[GGA-PBE] LaFeSi(100) surface (space group P4/nmm, no. 129), 6.1 Å slab (remark: doubtful: it includes the strain energy of another functional's geometry): E_surf = 1.4 J/m2
[optB88-vdW] BaH2 (space group Pnma), (010) surface, 8.2 Å film (remark: doubtful: it includes the strain energy of another functional's geometry): E_surf = 0.6 J/m2
[GGA-PBE] GaAlPSb(11-20) surface (space group R3m, no. 160), 4.1 Å slab: E_surf = 0.4 J/m2
[GGA-PBE] akimotoite (MgSiO3) (space group R-3), (10-11) surface, 8.0 Å film: E_surf = 1.6 J/m2
[DFT-LDA] bct indium metal(001) surface, 13.6 Å slab (remark: doubtful: it includes the strain energy of another functional's geometry): E_surf = 0.5 J/m2; vs observed: In (I4/mmm): mean surface energy 0.6 J/m²
[DFT-LDA] osmium(IV) oxide(001) surface (space group P4_2/mnm, no. 136), 9.6 Å slab (remark: doubtful: it includes the strain energy of another functional's geometry): E_surf = 2.5 J/m2
[PET-OMat-S (machine-learned potential)] pyrite-type palladium diantimonide(111) surface, 3.7 Å slab: E_surf = 0.4 J/m2
[GGA-PBE] TaGeSi(0001) surface (space group P3_212, no. 153), 11.2 Å slab: E_surf = 2.0 J/m2